r2SCAN+U run on Li4Ni3Sn3Sb2O16 (space group Cm, monoclinic) finished: net moment = 0.00 μB per atom
r2SCAN meta-GGA run on HfCu6Si2 (space group P4/mmm, tetragonal) finished: net moment = 0.00 μB per atom